Calculated properties

1. Ba3O2Cl2 (space group C2/m): r2SCAN+rVV10 shifted to the HSE06 gap real part of the refractive index at 589 nm with the electric field 29° off the a axis 1.74, n (λ = 589 nm, E at 50° to c) 1.77, refractive index n along [010] at λ = 589 nm 1.77